Calculated properties

| compound | space group | case | method | remark | result |
|---|---|---|---|---|---|
| wurtzite CdS | P63mc | B on S's site | hybrid DFT (HSE06) | - | (3+/+) level relative to the valence band maximum 1.02 eV; (3+/+) level's depth below the conduction band minimum 1.20 eV; (+/-) level relative to the valence band maximum 1.91 eV; (+/-) level's depth below the conduction band minimum 0.32 eV |
| second transition state in the aqueous cleavage of the Si-Si bond of SiH3-SiH3 (a cluster model of silicon) by water (helped by NH3) | - | 3 further explicit waters, etchant at 1 mol/L, associative path; at this point: Si-Si breaks | B3LYP-D4/C-PCM | - | Si–Si distance to the leaving group 3.089 Å; imaginary frequency magnitude 46 1/cm |
| monoclinic HfO2 | P21/c | N on O's site next to interstitial H, on the O site with 3 Hf neighbours at a mean 2.08 Å, net spin 1 μB at charge +1 and 0 μB at charge 0 | hybrid DFT (HSE06) | one charge is never the lowest (negative U); such barriers missed their lab check, and real ones can be far lower | classical electron trapping barrier from configuration-coordinate potential energy curves, defect charge +1 before capture 1.75 eV; ΔEb for e⁻ capture (Marcus), initial charge state +1 2.14 eV |
| I in place of one Si atom 3.0 Å below the Co/Si-terminated CoSi(100) surface | - | - | BEEF-vdW on rescaled rev-vdW-DF2 geometries | the same calculation in rev-vdW-DF2 missed its lab check on pure metals; the clean slab may be magnetic | formation energy of substitutional I on the Si site relative to HI(g) − 1/2 H2(g) and Si(s) 5.18 eV |
| wurtzite gallium nitride | - | Ge substituting for N (Ge_N), charge +1, spin 1, about C3v symmetry, nucleus: Ga with 3 N at 1.94 Å and 1 Ge at 2.26 Å, 2.26 Å from the atom with the most spin | r2SCAN on HSE06 geometries | the isotropic part lacks core polarization; in a test radical the isotropic part was over 25% off the all-electron value | ⁶⁹Ga isotropic hyperfine coupling -52.1 MHz; Ga-69 dipolar hyperfine constant A_dip (A∥ = A_iso + 2A_dip) -2.04 MHz |
| orthorhombic antipolar ZrO2 (space group No. 61, Pbca) containing lutetium on 6.25% and niobium on 6.25% of its cation sites | - | no applied stress, one SQS realization with cell contents Zr28Lu2Nb2O64 | r2SCAN+rVV10 | not checked against measurements | relative energy (polar Pca2_1 phase = 0) -13.1 meV per formula unit |
| the gas-phase reaction Mo(NMe2)4 → MoH(NMe2)3 + MeN=CH2 | - | - | ωB97M(2)//PBE0-D3(BJ) | not checked against measurements; the saddle lies below the separated products; the products need a change of spin | single-step barrier height in enthalpy at 298 K 115.5 kJ/mol |
| bulk solid phase of AlF3 | R-3c | etch reaction AlF3(s) + HI(g) → AlF2I(g) + HF(g) | ωB97M-V//r2SCAN+rVV10 | only r2SCAN+rVV10 has a lab check's verdict | overall reaction energy per atom removed 3.58 eV |
| Sc_Al–V_N pair at the 180° (21-30) DW in wurtzite-phase AlN | - | IDB* inversion domain boundary, kinks every 2½ unit cells, wall step by motion of these kinks, defect charge +1, positions (0.333, 0.667, 0) and (0.667, 0.333, 0) in units of the nonpolar parent's lattice vectors, 1 defect per 82 Å² of wall | LDA on r2SCAN+rVV10 geometries | not checked against measurements | total barrier to moving the same area of domain wall with no defect present 0.976 eV |
| WSe2 (tungsten diselenide) | P63/mmc, no. 194 | 2H, uniaxial tensile stress along [0001] | optB88-vdW | the same calculation in r2SCAN+rVV10 missed its lab check | ideal tensile strength (first maximum of the true stress) 1.76 GPa |
| reaction 3 Ir(acac)3(g) + 5 SiH3N(CH3)2(g) → Ir3Si5(s) + 9 CH3CHCH2(g) + 9 CH2CO(g) + 1/4 C2H4(g) + 9/2 CO2(g) + 5 HCN(g) + 15 H2(g) | - | acac: acetylacetonate | ωB97M(2) with measured sublimation enthalpies and rev-vdW-DF2's formation energy of the solid | the same calculation in ωB97M-V missed its lab check | heat of reaction at 298 K (ΔH) 18.10 eV |
| w-aluminum nitride | - | H-C pair (H_i–C_N), charge -1, spin 1/2, about Cs symmetry, nucleus: C with 1 H at 1.76 Å and 4 Al at 1.91 to 1.96 Å, part of the defect, 1.76 Å from the atom with the most spin | hybrid DFT (HSE06) | this charge is never the stable one | carbon-13 contact hyperfine coupling 108 MHz; b(¹³C) (where A∥ = a + 2b) 22.9 MHz; Voronoi spin population of the atom 0.243 electrons; integrated s spin density inside the atomic PAW sphere 0.019 electrons; spin-up minus spin-down p occupation in the atom's PAW sphere 0.130 electrons |